{"formula": "Fe2Rh5Pd", "sg": "I4/mmm", "xc": "r²SCAN", "reflectance (450 nm) [%]": 73, "reflectance (550 nm) [%]": 75, "reflectance (633 nm) [%]": 74, "reflectance (650 nm) [%]": 73}
{"formula": "tetragonal Sr2MgIn4Ga3", "sg": "P-4m2", "xc": "r²SCAN", "resistivity times mean free path along worst axis [×10⁻¹⁶ Ω m²]": 67.8}
{"formula": "tetragonal Y2Ni4AuGe3", "sg": "P-4m2", "xc": "r²SCAN", "wavelength (dip in reflectance) [nm]": 400, "reflectance (dip in reflectance) [%]": 36}
{"formula": "rhombohedral AgRuO3", "sg": "R-3", "xc": "r²SCAN", "electron mass (in the ab plane) [m_e]": 5.5, "electron mass (along c) [m_e]": 3.3}
{"formula": "monoclinic Rb3Sc2PuSe6", "sg": "C2/m", "xc": "HSE", "calculated band gap [eV]": 2.0}
{"formula": "cubic NaCaTlSn", "sg": "F-43m", "xc": "HSE", "calculated band gap [eV]": 0.4}
{"formula": "tetragonal GdNbO4", "xc": "r²SCAN", "remark": "elastically unstable", "elastic constant (C11) [GPa]": 243, "elastic constant (C12) [GPa]": 129, "elastic constant (C13) [GPa]": 73.4, "elastic constant (C33) [GPa]": 205, "elastic constant (C44) [GPa]": 38.0, "elastic constant (C66) [GPa]": 12.5}
{"formula": "Ba2UCmO6", "sg": "Fm-3m", "xc": "r2SCAN+U", "net moment [μB per formula unit]": 8, "magnetisation [T]": 0.53}
{"formula": "Sc2TaPt9", "sg": "P4/mmm", "xc": "r²SCAN", "interband ε2 (0.5 eV)": 19, "interband ε2 (0.75 eV)": 20, "interband ε2 (1 eV)": 21, "interband ε2 (1.25 eV)": 28, "interband ε2 (1.5 eV)": 27, "interband ε2 (2 eV)": 30}
{"formula": "tetragonal NbNi6Zn", "sg": "P4/mmm", "xc": "r²SCAN", "mean Bader charge (Nb) [e]": 1.29, "mean Bader charge (Ni) [e]": -0.27, "mean Bader charge (Zn) [e]": 0.31}
{"formula": "orthorhombic La3HfAs4", "sg": "Cmmm", "xc": "r2SCAN+rVV10", "mean Bader basin volume (La) [Å³]": 22.4, "mean Bader basin volume (Hf) [Å³]": 15.8, "mean Bader basin volume (As) [Å³]": 32.0}
{"formula": "Ba2Pt4Ge3As", "sg": "P-4m2", "xc": "r²SCAN", "states at Fermi level with spin-orbit coupling [per eV per atom]": 0.51}
{"formula": "Ag5Br4F2", "sg": "C2/m", "xc": "r2SCAN+rVV10", "absorption of a small sphere in water (400 to 700 nm) [μm²/μm³]": 3.5, "absorption of a small sphere in water (700 to 1350 nm) [μm²/μm³]": 12}
{"formula": "orthorhombic ordered Mg2.5Zn0.5Al", "sg": "Cmcm", "xc": "r²SCAN", "mean Bader charge (Mg) [e]": 0.91, "mean Bader charge (Zn) [e]": -1.74, "mean Bader charge (Al) [e]": -1.42}
{"formula": "Co2FeS4", "sg": "Fd-3m", "xc": "r²SCAN", "largest spin moment within a sphere [μB]": 3.01}
{"formula": "orthorhombic Sr2IrPdAl4", "sg": "Amm2", "xc": "r²SCAN", "states at the Fermi level [per eV per atom]": 0.45}
{"formula": "monoclinic InAl2P3", "sg": "Cc", "xc": "r2SCAN shifted to the HSE06 gap", "calculated onset above band gap [eV]": 0.83, "onset of direct absorption at 10 per μm [eV]": 3.58, "direct absorption at 589 nm [per μm]": 0.00, "efficiency of an ideal solar cell 0.5 μm thick by direct absorption [%]": 2.4}
{"formula": "layered perovskite Ca2Nb2O7", "sg": "P21", "observed": "Ca2Nb2O7 (phase not stated): band gap 4.3 eV (powder)", "xc": "GW (G0W0 from r2SCAN)", "calculated band gap [eV]": 5.1}
{"formula": "orthorhombic Nb4GeC2", "sg": "Cmcm", "xc": "r²SCAN", "colour CIELAB (L*)": 79, "colour CIELAB (a*)": 0.00, "colour CIELAB (b*)": 5, "colour CIELAB (C*)": 5}
{"formula": "K2TaCl4F2", "sg": "C2/m", "xc": "r2SCAN+rVV10 shifted to the HSE06 gap", "calculated onset above band gap [eV]": 0.34, "onset of direct absorption at 10 per μm [eV]": 2.86, "direct absorption at 589 nm [per μm]": 0.00, "efficiency of an ideal solar cell 0.5 μm thick by direct absorption [%]": 3.3}
{"formula": "tetragonal SrMgZn2Ga", "sg": "I4mm", "xc": "r²SCAN", "volume [Å³ per atom]": 22}
{"formula": "rhombohedral MnSc2HfS6", "sg": "R3", "xc": "r²SCAN", "energy above hull [meV/atom]": 57, "cohesive energy [eV/atom]": 5.35, "density [g/cm³]": 4.11, "formation energy with spin-orbit coupling [eV/atom]": -1.816}
{"formula": "ilmenite-type LiTaO3", "xc": "r²SCAN", "mean electron effective mass [electron masses]": 4.10}
{"formula": "monoclinic MnTi4S8", "sg": "C2/m", "xc": "r²SCAN", "formation energy [eV per atom]": -1.5}
{"formula": "orthorhombic Cs2Ag2HfTe4", "sg": "C222", "xc": "r2SCAN+rVV10", "electron density of states mass [m_e]": 0.55, "effective density of conduction states at 300 K [per cm³]": 1e+19, "distance to the next conduction band [eV]": 0.62, "hole mass [m_e]": 0.83, "hole density of states mass [m_e]": 0.89, "effective density of valence states at 300 K [per cm³]": 2.1e+19}
{"formula": "hexagonal MgInGe", "sg": "P-62m", "xc": "r²SCAN", "mean Bader charge (Mg) [e]": 1.54, "mean Bader charge (In) [e]": 0.11, "mean Bader charge (Ge) [e]": -1.65}
{"formula": "rhombohedral Rb2PbZnCl6", "sg": "R-3", "xc": "r2SCAN+rVV10", "energy above hull [meV/atom]": 52, "cohesive energy [eV/atom]": 3.21, "density [g/cm³]": 3.85, "formation energy with spin-orbit coupling [eV/atom]": -1.750}
{"formula": "Fe3Ni4", "sg": "I4/mmm", "xc": "r²SCAN", "interband ε2 (0.5 eV)": 24, "interband ε2 (0.75 eV)": 26, "interband ε2 (1 eV)": 30, "interband ε2 (1.25 eV)": 35, "interband ε2 (1.5 eV)": 28, "interband ε2 (2 eV)": 25}
{"formula": "rhombohedral ordered Mg0.75Hg0.25Br2", "sg": "R-3m", "xc": "r2SCAN+rVV10", "energy above hull [meV/atom]": 16, "cohesive energy [eV/atom]": 2.91, "density [g/cm³]": 4.60, "formation energy with spin-orbit coupling [eV/atom]": -1.397}
{"formula": "hexagonal ZrCu5", "sg": "P6/mmm", "xc": "r²SCAN", "states at the Fermi level per eV per atom of its element (Zr 4d)": 2.60, "states at the Fermi level per eV per atom of its element (Cu 3d)": 0.25}
{"formula": "monoclinic Hf2ON2", "sg": "C2/m", "xc": "HSE", "calculated band gap [eV]": 2.9}
{"formula": "orthorhombic Y2ZnS", "sg": "Cmcm", "xc": "r²SCAN", "unscreened plasma energy of free electrons [eV]": 3.29, "least unscreened plasma energy over polarisations [eV]": 2.43, "plasmonic quality −ε1/ε2 at 633 nm": 0.86, "sunlight absorbed by an opaque piece [%]": 42, "daylight through a 10 nm film [%]": 53, "mean interband ε2 from 800 to 2500 nm": 33}